Simulation summary

DD-PBE0 on HSE06 geometries gives Cu$_{\mathrm{Ga}}$ in wurtzite GaN (charge -1, spin 1/2, about Cs symmetry, nucleus: Ga with 4 N at 1.92 to 1.96 Å, 3.17 Å from the atom with the most spin, mean of 3 alike) (remark: the isotropic part lacks core polarization) an isotropic hf interaction constant a of ⁶⁹Ga of 15.9 MHz and a ⁶⁹Ga anisotropic hyperfine parameter b (A∥ = a + 2b) of 2.45 MHz.